LiYS₂ (#160)
functional: GGA-PBEsol
me*: 0.65 m_0

K₂NaAsBr₂Cl₄ (#139)
functional: r2SCAN+rVV10
me*: 0.52 m_0

Ga₅NAs₄ (#119)
functional: r²SCAN
me*: 0.04 m_0

ZrTi₃S₈ (#1)
functional: mBJ
me*: 0.89 m_0

Al₂PNbO₈ (#65)
functional: TASK
me*: 1.21 m_0

CsRbH₄N₂ (#6)
functional: r²SCAN
me*: 0.41 m_0

CuAgAl₂Se₂Te₂ (#1)
functional: GGA-PBEsol
me*: 0.11 m_0

Ti₂N₂O (#139)
functional: LDA
remark: doubtful
me*: 0.22 m_0